NH₂ on Mo(321) in the presence of preadsorbed Cp (2.4 × 10¹⁴ cm⁻²), simulation cell of 1.67 nm² in the surface plane | optB88-vdW//rev-vdW-DF2 (remark: the same calculation in rev-vdW-DF2 missed its lab check on clean surfaces; the layer rearranges into a lower form than its reference; the clean surface's cell may differ in width) | change in adsorption energy from the clean surface (positive if weaker) 0.30 eV